First-principles data

* InGaZnO4 in a low-density amorphous state at 5.53 g/cm³, O atom (bonded to 3 In and 1 Ga at 1.93 to 2.43 Å), defect-free, melt-quenched sample 4: r²SCAN with semicore states (remark: such values missed their lab check; a learned potential made the glass) quadrupole coupling C_Q of ¹⁷O 2.81 MHz
* amorphous indium gallium zinc oxide with an atomic ratio of In:Ga:Zn = 10:1:1, O atom (bonded to 3 In and 1 Zn; 2.79 Å from the defect) at interstitial H (charge -1; as H on metal; nearest metals In at 1.9 Å, In at 1.9 Å, In at 2.4 Å, Zn at 2.7 Å and In at 3.0 Å): LAK on r²SCAN geometries (remark: such values missed their lab check; a learned potential made the glass; usually not the lowest form at this charge) quadrupole coupling C_Q of ¹⁷O 1.53 MHz
* amorphous indium gallium zinc oxide with an atomic ratio of In:Ga:Zn = 4:2:3, O atom (bonded to 1 In, 1 Ga and 1 Zn; 3.87 Å from the defect) at an O vacancy holding one H (charge +1; as H on metal; the missing O was bonded to 2 In and 2 Zn; nearest metals Zn at 1.8 Å, Zn at 1.9 Å, In at 2.0 Å, In at 2.6 Å and In at 3.7 Å): LAK on r²SCAN geometries (remark: such values missed their lab check; a learned potential made the glass; the sign means little, as η is near 1) quadrupole coupling C_Q of ¹⁷O -4.01 MHz
* amorphous indium gallium zinc oxide with an atomic ratio of In:Ga:Zn = 1:3:2, O atom (bonded to 2 Ga and 1 Zn; 2.56 Å from the defect) at an O vacancy holding two H (charge +2; as one H on metal and a hydroxyl; the missing O was bonded to 2 In, 1 Ga and 1 Zn; nearest metals Ga at 1.7 Å, In at 2.2 Å, Zn at 2.6 Å, In at 2.7 Å and Ga at 3.7 Å): HSE06 on r²SCAN geometries (remark: such values missed their lab check; a learned potential made the glass) quadrupole coupling C_Q of ¹⁷O 4.65 MHz
* amorphous Ga-Zn-O with Ga:Zn = 1:2, O atom (bonded to 3 Ga; 3.83 Å from the defect) at interstitial H (charge -1; as a hydroxyl; nearest metals Zn at 2.4 Å, Ga at 2.4 Å, Zn at 2.4 Å, Zn at 2.7 Å and Zn at 2.7 Å): DFT (r2SCAN) (remark: such values missed their lab check; a learned potential made the glass; metals trap two of the electrons, and in HSE06 such forms are almost never as stable as charge +1) quadrupole coupling C_Q of ¹⁷O 6.10 MHz, field-gradient asymmetry η 0.19
* amorphous indium gallium zinc oxide with an atomic ratio of In:Ga:Zn = 2:2:1, O atom (bonded to 2 In and 2 Ga; 2.44 Å from the defect) at interstitial H (charge +1; as a hydroxyl; nearest metals Ga at 2.3 Å, Ga at 2.4 Å, Ga at 2.6 Å, Zn at 2.7 Å and In at 2.7 Å): DFT (r2SCAN) (remark: such values missed their lab check; a learned potential made the glass) quadrupole coupling C_Q of ¹⁷O -2.70 MHz, field-gradient asymmetry η 0.70
* amorphous In-Ga-Zn oxide (In:Ga:Zn = 3:1:2), O atom (bonded to 1 In and 2 Zn; 3.61 Å from the defect) at interstitial H (charge -1; as a hydroxyl; nearest metals Zn at 2.4 Å, Zn at 2.4 Å, Zn at 2.5 Å, In at 2.8 Å and In at 2.9 Å): DFT (r2SCAN) (remark: such values missed their lab check; a learned potential made the glass; metals trap two of the electrons, and in HSE06 such forms are almost never as stable as charge +1) quadrupole coupling C_Q of ¹⁷O 2.70 MHz, field-gradient asymmetry η 0.39
* amorphous Ga2O3 (a-Ga2O3), O atom (bonded to 3 Ga at 1.82 to 1.97 Å), defect-free, melt-quenched sample 2: HSE06 on r²SCAN geometries (remark: such values missed their lab check; a learned potential made the glass) quadrupole coupling C_Q of ¹⁷O 6.45 MHz
* amorphous indium gallium zinc oxide with an atomic ratio of In:Ga:Zn = 3:1:1, O atom (bonded to 1 In, 1 Ga and 2 Zn at 1.91 to 2.47 Å), defect-free, melt-quenched sample 1: HSE06 on r²SCAN geometries (remark: such values missed their lab check; a learned potential made the glass) quadrupole coupling C_Q of ¹⁷O -3.58 MHz
* amorphous indium gallium zinc oxide with an atomic ratio of In:Ga:Zn = 1:2:1, O atom (bonded to 1 In, 2 Ga and 1 Zn; 2.86 Å from the defect) at an O vacancy holding one H (charge +1; as H on metal; the missing O was bonded to 1 In and 2 Ga; nearest metals Ga at 1.9 Å, In at 2.0 Å, Ga at 2.9 Å, In at 3.1 Å and Zn at 3.3 Å): HSE06 on r²SCAN geometries (remark: such values missed their lab check; a learned potential made the glass; includes a lasting rearrangement of the glass) quadrupole coupling C_Q of ¹⁷O 2.46 MHz
* amorphous indium gallium zinc oxide with an atomic ratio of In:Ga:Zn = 2:1:2, O atom (bonded to 3 Zn; 3.94 Å from the defect) at interstitial H (charge +1; as a hydroxyl; nearest metals In at 2.5 Å, Ga at 2.7 Å, In at 2.7 Å, In at 2.9 Å and Ga at 2.9 Å): LAK on r²SCAN geometries (remark: such values missed their lab check; a learned potential made the glass) quadrupole coupling C_Q of ¹⁷O 3.46 MHz
* amorphous Ga-Zn-O with Ga:Zn = 2:1, O atom (bonded to 2 Ga and 1 Zn at 1.86 to 2.00 Å), defect-free, melt-quenched sample 1: r²SCAN with semicore states (remark: such values missed their lab check; a learned potential made the glass) quadrupole coupling C_Q of ¹⁷O 3.22 MHz
* amorphous indium gallium zinc oxide with an atomic ratio of In:Ga:Zn = 1:1:2, O atom (bonded to 1 In, 1 Ga and 2 Zn at 1.91 to 2.25 Å), defect-free, melt-quenched sample 1: DFT (r2SCAN) (remark: such values missed their lab check; a learned potential made the glass; the sign means little, as η is near 1) quadrupole coupling C_Q of ¹⁷O 1.59 MHz, field-gradient asymmetry η 0.93